First-principles data

InSnF₃ (indium tin fluoride) (space group R3̄, #148)
functional: DFT (r2SCAN)
electron DOS mass: 3.12 m0
electron effective mass in the lightest direction: 0.81 m0
heaviest principal electron mass: 1.54 m0
CB to CB+1 separation ΔE at the CBM k-point: 1.12 eV
DOS effective mass md* for holes: 1.22 m0
hole effective mass in the lightest direction: 0.64 m0

BeInF₅ (beryllium indium fluoride) (space group P1̄, #2)
functional: r2SCAN+rVV10
electron DOS mass: 0.68 m0
electron effective mass in the lightest direction: 0.61 m0
heaviest principal electron mass: 0.78 m0
CB to CB+1 separation ΔE at the CBM k-point: 2.79 eV
DOS effective mass md* for holes: 6.37 m0
hole effective mass in the lightest direction: 5.84 m0

TlAlF₆ (thallium aluminum fluoride) (space group R3̄, #148)
functional: r2SCAN+rVV10
electron DOS mass: 0.70 m0
electron effective mass in the lightest direction: 0.66 m0
heaviest principal electron mass: 0.75 m0
CB to CB+1 separation ΔE at the CBM k-point: 5.00 eV
DOS effective mass md* for holes: 8.78 m0
hole effective mass in the lightest direction: 3.42 m0

Cs2NaTlF6 (space group Fm-3m)
functional: DFT (r2SCAN)
electron DOS mass: 0.82 m0
electron effective mass in the lightest direction: 0.85 m0
heaviest principal electron mass: 0.85 m0
CB to CB+1 separation ΔE at the CBM k-point: 4.71 eV
DOS effective mass md* for holes: 32.75 m0
hole effective mass in the lightest direction: 17.31 m0

LiInF4 (space group Pbcn)
functional: r2SCAN+rVV10
electron DOS mass: 0.58 m0
electron effective mass in the lightest direction: 0.57 m0
heaviest principal electron mass: 0.60 m0
CB to CB+1 separation ΔE at the CBM k-point: 0.99 eV
DOS effective mass md* for holes: 10.71 m0
hole effective mass in the lightest direction: 4.15 m0

IF₅ (space group I4, #79)
functional: DFT (r2SCAN)
electron DOS mass: 11.07 m0
electron effective mass in the lightest direction: 0.66 m0
heaviest principal electron mass: 23.6 m0
CB to CB+1 separation ΔE at the CBM k-point: 1.28 eV
DOS effective mass md* for holes: 21.26 m0
hole effective mass in the lightest direction: 17.13 m0

Hg₂CdF₆ (mercury cadmium fluoride) (space group I4/mmm, #139)
functional: r2SCAN+rVV10
electron DOS mass: 0.35 m0
electron effective mass in the lightest direction: 0.36 m0
heaviest principal electron mass: 0.36 m0
CB to CB+1 separation ΔE at the CBM k-point: 2.97 eV
DOS effective mass md* for holes: 18.28 m0
hole effective mass in the lightest direction: 9.62 m0

HfCl2F2 (space group I4/mmm)
functional: r2SCAN+rVV10
electron DOS mass: 2.79 m0
electron effective mass in the lightest direction: 0.78 m0
CB to CB+1 separation ΔE at the CBM k-point: 0.79 eV
DOS effective mass md* for holes: 4.78 m0
hole effective mass in the lightest direction: 1.29 m0
effective hole mass mh* along the direction of largest mass: 2.97 m0